Calculated properties

InGaZnO4 (amorphous, quench rate = 3 K/ps), O atom (bonded to 2 In and 2 Ga; 2.79 Å from the defect) at interstitial H (charge -1; as H on metal; nearest metals In at 1.8 Å, Ga at 1.9 Å, Ga at 2.5 Å, Ga at 2.8 Å and In at 3.8 Å) | r²SCAN (remark: not checked against measurements; a learned potential made the glass; usually not the lowest form at this charge; includes a lasting rearrangement of the glass; without the cell's charged background, about 0.2 eV higher per unit of positive charge; with the core hole its sign may differ) | initial-state O 1s core-level binding energy shift relative to the O average in the defect-free film 0.38 eV | O 1s BE shift (initial state only, same atom, defective minus pristine) -0.11 eV